DFT results

Au$_{2}$WS$_{4}$ (P-42m), uniaxially strained by -1.5% along [110] | PBE0@PBE | computed band gap: 1.94 eV
InGaO$_{3}$ (R3c), +3% biaxial strain parallel to (11-20) | GLLB-SC | computed band gap: 2.95 eV [expt.: unstrained InGaO3 (β-Ga2O3 type, C2/m): band gap = 3.3 eV (approximate)]
rock-salt tin monoarsenide | BLYP | computed band gap: 0.00 eV
Cu6RuPdN2 (P4/mmm) | r²SCAN | computed band gap: 0.00 eV